{"formula": "LaNbO4", "sg": "Cmc2_1", "xc": "HSE06+BSE", "remark": "doubtful", "binding energy of the lowest direct exciton [eV]": 0.514, "energy of the lowest bright exciton [eV]": 4.144, "refractive index at 589 nm with excitons": 2.348, "expt.": "LaNbO4 (fergusonite, C2/c): refractive index = 2.094 (single crystal, middle principal value)"}
{"formula": "α-HfNCl", "xc": "HSE06+BSE", "binding energy of the lowest direct exciton [eV]": 0.434, "energy of the lowest bright exciton [eV]": 2.827, "refractive index at 589 nm with excitons": 2.380}
{"formula": "YScAl2O6", "sg": "R-3", "xc": "HSE06+BSE", "binding energy of the lowest direct exciton [eV]": 1.127, "energy of the lowest bright exciton [eV]": 5.758, "refractive index at 589 nm with excitons": 1.957}
{"formula": "LaVO4", "sg": "P4/nbm", "case": "pressurized to 1.5 GPa", "xc": "HSE06+BSE", "remark": "doubtful", "binding energy of the lowest direct exciton [eV]": 1.024, "refractive index at 589 nm with excitons": 2.289}
{"formula": "MgZn2F6", "sg": "P-31m", "case": "pressurized to 8 GPa", "xc": "HSE06+BSE", "binding energy of the lowest direct exciton [eV]": 1.567, "energy of the lowest bright exciton [eV]": 6.472, "refractive index at 589 nm with excitons": 1.531}
{"formula": "ZrTiHf2O8", "sg": "C222", "case": "on the lattice of ZrTiGe2O8", "xc": "HSE06+BSE", "binding energy of the lowest direct exciton [eV]": 0.703, "refractive index at 589 nm with excitons": 2.123}
{"formula": "BeO", "sg": "I4/m", "case": "(001) biaxial strain, ε = +4.5%", "xc": "HSE06+BSE", "binding energy of the lowest direct exciton [eV]": 0.745, "energy of the lowest bright exciton [eV]": 6.935, "refractive index at 589 nm with excitons": 1.705, "expt.": "unstrained BeO (hexagonal, P63mc): refractive index = 1.719 (293 K); unstrained BeO (wurtzite, P63mc): exciton binding energy = 175 meV, or 0.175 eV"}
{"formula": "CsBrF2", "sg": "R-3m", "case": "(0001) biaxial strain, ε = +0.75%", "xc": "HSE06+BSE", "binding energy of the lowest direct exciton [eV]": 3.106, "energy of the lowest bright exciton [eV]": 3.570}
{"formula": "ordered Ba0.5Ca0.5O2", "sg": "C2/m", "xc": "G0W0+BSE", "binding energy of the lowest direct exciton [eV]": 2.181, "refractive index at 589 nm with excitons": 1.815}
{"formula": "MgSiO3 post-perovskite", "sg": "Cmcm", "xc": "HSE06+BSE", "binding energy of the lowest direct exciton [eV]": 0.616, "energy of the lowest bright exciton [eV]": 6.483, "refractive index at 589 nm with excitons": 1.778, "expt.": "MgSiO3 (clinoenstatite, P21/c): refractive index = 1.66 (at 589 nm)"}
{"formula": "GaVO4", "sg": "P2/c", "case": "constrained to the GaTaO4 lattice", "xc": "HSE06+BSE", "binding energy of the lowest direct exciton [eV]": 0.325, "energy of the lowest bright exciton [eV]": 2.579}
{"formula": "KInC2O6", "sg": "R-3", "xc": "HSE06+BSE", "binding energy of the lowest direct exciton [eV]": 1.955, "energy of the lowest bright exciton [eV]": 5.157, "refractive index at 589 nm with excitons": 1.746}
{"formula": "KHCl2", "sg": "C2/c", "xc": "HSE06+BSE", "binding energy of the lowest direct exciton [eV]": 1.436, "energy of the lowest bright exciton [eV]": 5.647, "refractive index at 589 nm with excitons": 1.701}
{"formula": "Rb2PbZnF6", "sg": "Fm-3m", "xc": "HSE06+BSE", "binding energy of the lowest direct exciton [eV]": 1.154, "energy of the lowest bright exciton [eV]": 5.194, "refractive index at 589 nm with excitons": 1.704}
{"formula": "zircon-type YVO4", "case": "(001) biaxial strain, ε = -4.5%", "xc": "HSE06+BSE", "binding energy of the lowest direct exciton [eV]": 0.866, "refractive index at 589 nm with excitons": 2.148, "expt.": "unstrained YVO4 (zircon type, I41/amd): refractive index = 1.98 (at 589 nm, synthetic)"}
{"formula": "AgSnGaF6", "sg": "P312", "xc": "HSE06+BSE", "binding energy of the lowest direct exciton [eV]": 1.777}
{"formula": "ecandrewsite (ZnTiO3)", "case": "(0001) biaxial strain, ε = +2.4%", "xc": "HSE06+BSE", "binding energy of the lowest direct exciton [eV]": 0.431, "energy of the lowest bright exciton [eV]": 4.305, "refractive index at 589 nm with excitons": 2.429}
{"formula": "RbO2Cl", "sg": "Cmcm", "xc": "HSE06+BSE", "binding energy of the lowest direct exciton [eV]": 3.410, "energy of the lowest bright exciton [eV]": 3.799}
{"formula": "montroydite (HgO)", "sg": "Pnma", "case": "(001) biaxial strain, ε = -1%", "xc": "G0W0+BSE", "binding energy of the lowest direct exciton [eV]": 0.537}
{"formula": "Zr3GeO8", "sg": "I-42m", "case": "(110) biaxial strain, ε = -1%", "xc": "HSE06+BSE", "binding energy of the lowest direct exciton [eV]": 0.553, "energy of the lowest bright exciton [eV]": 5.447, "refractive index at 589 nm with excitons": 2.236}
{"formula": "BeO2", "sg": "Pa-3", "xc": "HSE06+BSE", "binding energy of the lowest direct exciton [eV]": 2.139, "energy of the lowest bright exciton [eV]": 4.566, "refractive index at 589 nm with excitons": 1.934}
{"formula": "K2MgH3F", "sg": "Immm", "case": "pressurized to 4.5 GPa", "xc": "HSE06+BSE", "binding energy of the lowest direct exciton [eV]": 0.796, "energy of the lowest bright exciton [eV]": 4.492, "refractive index at 589 nm with excitons": 1.881}
{"formula": "Ba2LaTaO6", "sg": "R-3", "xc": "HSE06+BSE", "remark": "doubtful", "binding energy of the lowest direct exciton [eV]": 0.672, "refractive index at 589 nm with excitons": 2.190}
{"formula": "K3LaBr6", "sg": "C2/m", "xc": "HSE06+BSE", "remark": "doubtful", "binding energy of the lowest direct exciton [eV]": 1.889, "energy of the lowest bright exciton [eV]": 3.975, "refractive index at 589 nm with excitons": 1.839}
{"formula": "SiO2", "sg": "Ibam", "case": "uniaxial strain ε = -3.6% along [100]", "xc": "HSE06+BSE", "binding energy of the lowest direct exciton [eV]": 1.097, "refractive index at 589 nm with excitons": 1.610, "expt.": "unstrained SiO2 (amorphous, fused quartz): refractive index = 1.47 (approximate); unstrained SiO2 (α-quartz, P3121): exciton binding energy = 0.6 eV (single crystal, approximate, absorption edge minus first exciton peak)"}
{"formula": "AgCs2GaF6", "sg": "P-3m1", "xc": "HSE06+BSE", "binding energy of the lowest direct exciton [eV]": 2.610}
{"formula": "Ag2HfBr5Cl", "sg": "Cm", "xc": "HSE06+BSE", "binding energy of the lowest direct exciton [eV]": 1.016, "energy of the lowest bright exciton [eV]": 2.445}
{"formula": "CsTlZrBr6", "sg": "R3", "xc": "HSE06+BSE", "binding energy of the lowest direct exciton [eV]": 1.112, "energy of the lowest bright exciton [eV]": 2.939, "refractive index at 589 nm with excitons": 2.278}
{"formula": "MgSO4", "sg": "Cmcm", "case": "pressurized to 2.5 GPa", "xc": "HSE06+BSE", "binding energy of the lowest direct exciton [eV]": 1.224, "refractive index at 589 nm with excitons": 1.667, "expt.": "MgSO4 (orthorhombic, Cmcm) at ambient pressure: refractive index = 1.56 (at 589 nm, single value)"}
{"formula": "In2TiO5", "sg": "Cmcm", "xc": "HSE06+BSE", "binding energy of the lowest direct exciton [eV]": 0.614, "refractive index at 589 nm with excitons": 2.251}
{"formula": "Cs2MgCl4", "sg": "I4/mmm", "xc": "HSE06+BSE", "binding energy of the lowest direct exciton [eV]": 0.926, "energy of the lowest bright exciton [eV]": 5.425, "refractive index at 589 nm with excitons": 1.794}
{"formula": "CaOBr", "sg": "C2/m", "xc": "HSE06+BSE", "binding energy of the lowest direct exciton [eV]": 2.771}